Simulation summary

TaSnSe2 in P63/mmc, neutral Ta vacancy, 32-atom cell, from the pure elements by DFT (r2SCAN) → formation energy 3.62 eV
LiNbO3-type lithium metatantalate, substitutional Se impurity at the Li site (Se(Li)), 1 in 8 by DD-RSH-CAM → computed gap between filled and empty levels 0.000 eV, net spin moment of the cell 1 μB, largest spin moment on one atom 0.414 μB
Y₂HfN₃ in I4/mmm, neutral Hf vacancy (V(Hf)), 30-atom cell, from the pure elements by DFT (PBEsol) → formation energy 4.00 eV
AlBP2 in Pmn21, Ga substituting for Al, 1 in 8 by HISS → computed widest gap near the Fermi level 1.450 eV, computed gap between filled and empty levels 1.450 eV